Compound	Case	Method	Remark	¹¹⁵In NQCC (C_Q) [MHz]	ηQ
amorphous phase of InGaZnO4 (3 K/ps quench)	In atom (bonded to 6 O; 2.65 Å from the defect) at interstitial H (charge -1; as a hydroxyl; nearest metals In at 2.5 Å, In at 2.5 Å, In at 2.7 Å, Zn at 2.8 Å and Zn at 2.8 Å)	r2SCAN	such values missed their lab check, which had only other elements; a learned potential made the glass; it may ionize in a larger cell; metals trap two of the electrons, and in HSE06 such forms are almost never as stable as charge +1; includes a lasting rearrangement of the glass; the sign means little, as η is near 1	-97	0.97